| compound | case | theory | log10 k (k in s⁻¹) at 200 °C | log10 k (k in s⁻¹) at 300 °C | log10 k (k in s⁻¹) at 400 °C |
|---|---|---|---|---|---|
| nitrogen ingress at the (100) face of copper | 1.7 × 10¹⁴ N atoms/cm², migration from the most favorable site no deeper than 2.15 Å to the most favorable one 2.15–4.3 Å deep | BEEF-vdW + harmonic transition-state theory on rescaled rev-vdW-DF2 geometries and vibrations | 8.3 | 9.1 | 9.7 |